{"compound": "yttrium oxyorthogermanate (Y2GeO5)", "space_group": "C2/c", "system": "(100) biaxial strain, ε = -1.2%", "method": "PET-OMat-S (machine-learned potential)", "E_strain [meV per atom]": 1.619, "direction-averaged in-plane stress σ_ip (positive for tension) [GPa]": -1.499}
{"compound": "IrAl5", "space_group": "R-3c", "system": "-1.6% biaxial strain in the (0001) plane", "method": "PET-OMat-S (machine-learned potential)", "E_strain [meV per atom]": 4.795, "direction-averaged in-plane stress σ_ip (positive for tension) [GPa]": -3.180}
{"compound": "ordered SnSe0.5Te0.5", "space_group": "Cm", "system": "+1.5% axial strain in the [001] direction", "method": "PBEsol", "E_strain [meV per atom]": 1.044, "stress along the uniaxial loading direction (positive for tension) [GPa]": 0.839}
{"compound": "ordered In0.5Ga0.5N", "space_group": "P3m1", "system": "-0.5% axial strain in the [0001] direction", "method": "PBEsol", "E_strain [meV per atom]": 0.320, "stress along the uniaxial loading direction (positive for tension) [GPa]": -1.288}
{"compound": "ordered Sn0.5Ge0.5", "space_group": "P3m1", "system": "(0001) biaxial strain, ε = -2%", "method": "PET-OMAD-S (machine-learned potential)", "E_strain [meV per atom]": 6.418, "direction-averaged in-plane stress σ_ip (positive for tension) [GPa]": -1.875}
{"compound": "2H-AgCoO2", "space_group": "P63/mmc", "system": "+2.25% biaxial strain in the (0001) plane", "method": "PBE+U", "E_strain [meV per atom]": 9.782, "direction-averaged in-plane stress σ_ip (positive for tension) [GPa]": 6.494}
{"compound": "t-hafnium(IV) oxide", "system": "+1.5% biaxial strain parallel to (001), zero out-of-plane strain", "method": "SevenNet-0+D3(BJ) (machine-learned potential)", "E_strain [meV per atom]": 8.926, "direction-averaged in-plane stress σ_ip (positive for tension) [GPa]": 8.495}
{"compound": "Co7Ni", "space_group": "Pmm2", "system": "+1.5% biaxial strain parallel to (001), zero out-of-plane strain", "method": "MEAM (force field)", "E_strain [meV per atom]": 6.944, "direction-averaged in-plane stress σ_ip (positive for tension) [GPa]": 6.462}
{"compound": "MoSeTe", "system": "sheet, +0.75% biaxial strain in its plane", "method": "AM05", "E_strain [meV per atom]": 1.577, "mean in-plane 2D stress (positive = tensile) [N/m]": 0.994}
{"compound": "ScGaGeSiO7", "space_group": "P1", "system": "-3% biaxial strain in the (001) plane", "method": "MACE-MPA-0 (machine-learned potential)", "E_strain [meV per atom]": 15.45, "direction-averaged in-plane stress σ_ip (positive for tension) [GPa]": -7.178}
{"compound": "WMo3Se8", "space_group": "P-6m2", "system": "+4.5% shear strain between [0001] and [11-20]", "method": "r²SCAN+D3(BJ)", "E_strain [meV per atom]": 2.037, "τ_shear [GPa]": 0.661}
{"compound": "ordered Y3In0.5Al0.5N4", "space_group": "C2/m", "system": "+0.75% axial strain in the [100] direction", "method": "PET-OMAD-S (machine-learned potential)", "E_strain [meV per atom]": 0.644, "stress along the uniaxial loading direction (positive for tension) [GPa]": 2.071}
{"compound": "ordered NiSi0.75Ge0.25", "space_group": "Pm", "system": "(010) biaxial strain, ε = -2.4%", "method": "MACE-MPA-0 (machine-learned potential)", "E_strain [meV per atom]": 5.278, "direction-averaged in-plane stress σ_ip (positive for tension) [GPa]": -2.811}
{"compound": "ordered AlP0.25As0.5Sb0.25", "space_group": "Pmm2", "system": "(001) biaxial strain, ε = +1%", "method": "PET-OMat-S (machine-learned potential)", "E_strain [meV per atom]": 1.575, "direction-averaged in-plane stress σ_ip (positive for tension) [GPa]": 1.016}
{"compound": "ScGa3Al2N6", "space_group": "Cm", "system": "-0.75% axial strain in the [100] direction", "method": "PBE", "E_strain [meV per atom]": 0.495, "stress along the uniaxial loading direction (positive for tension) [GPa]": -1.683}
{"compound": "InGa2PSb2", "space_group": "Imm2", "system": "+2.4% strain along [100], no Poisson relaxation", "method": "PBE", "E_strain [meV per atom]": 4.443, "stress along the uniaxial loading direction (positive for tension) [GPa]": 2.003}
{"compound": "4H-SiC", "space_group": "P63mc", "system": "-0.8% biaxial strain in the (0001) plane", "method": "GFN1-xTB (tight binding)", "E_strain [meV per atom]": 2.252, "direction-averaged in-plane stress σ_ip (positive for tension) [GPa]": -4.035}
{"compound": "high quartz (silicon(IV) oxide)", "system": "+2% biaxial strain parallel to (0001), zero out-of-plane strain", "method": "PBE", "E_strain [meV per atom]": 9.164, "direction-averaged in-plane stress σ_ip (positive for tension) [GPa]": 5.426}
{"compound": "Ag3Cu2Cl5", "space_group": "C2/m", "system": "(010) biaxial strain, ε = -1%", "method": "SevenNet-l3i5 (machine-learned potential)", "E_strain [meV per atom]": 0.374, "direction-averaged in-plane stress σ_ip (positive for tension) [GPa]": -0.251}
{"compound": "Ti2Ru4PtAl3", "space_group": "R3m", "system": "+3% axial strain in the [0001] direction", "method": "PET-OMat-S (machine-learned potential)", "E_strain [meV per atom]": 9.272, "stress along the uniaxial loading direction (positive for tension) [GPa]": 6.840}
{"compound": "HfSiO4", "space_group": "P-6m2", "system": "+2% biaxial strain in the (10-10) plane, other dimensions held", "method": "PBEsol", "E_strain [meV per atom]": 13.15, "direction-averaged in-plane stress σ_ip (positive for tension) [GPa]": 4.423}
{"compound": "Al3AsSb2", "space_group": "P3m1", "system": "+4.5% shear strain between [0001] and [1-100]", "method": "PBEsol+D3", "E_strain [meV per atom]": 4.789, "τ_shear [GPa]": 1.298}
{"compound": "Ga2NP", "space_group": "P3m1", "system": "+3% biaxial strain parallel to (0001), zero out-of-plane strain", "method": "PET-OMAD-S (machine-learned potential)", "E_strain [meV per atom]": 19.48, "direction-averaged in-plane stress σ_ip (positive for tension) [GPa]": 6.372}
{"compound": "rutile tin(IV) oxide", "system": "(110) biaxial strain, ε = -1%", "method": "r2SCAN", "E_strain [meV per atom]": 4.274, "direction-averaged in-plane stress σ_ip (positive for tension) [GPa]": -5.789}